With DFT-r2SCAN, we obtain for Ta4W4Mo (P-3m1) a shear modulus G of 90 GPa and a Young's modulus of 242 GPa.

Calculations on zircon-type NbBO4 with r2SCAN+U yield a shear modulus G of 158 GPa and a Young's modulus of 399 GPa.

With r2SCAN+rVV10, we obtain for BaCuInSeS2 (Cmcm) a shear modulus G of 19 GPa and a Young's modulus of 50 GPa.

Calculations on LaPtAu (Imm2) with r2SCAN+rVV10 yield a shear modulus G of 16.5 GPa and a Young's modulus of 46.8 GPa.

With DFT-r2SCAN, we obtain for monoclinic Ni4B3 a shear modulus G of 101 GPa and a Young's modulus of 266 GPa.

With DFT-r2SCAN, we obtain for ilmenite sodium niobium oxide a shear modulus G of 43.6 GPa and a Young's modulus of 112 GPa.

With DFT-PBE, we obtain for Nb3B4 (Immm) a shear modulus G of 205 GPa and a Young's modulus of 492 GPa.

With DFT-r2SCAN, we obtain for KPt3AlO8 (R-3m) a shear modulus G of 32 GPa and a Young's modulus of 80 GPa.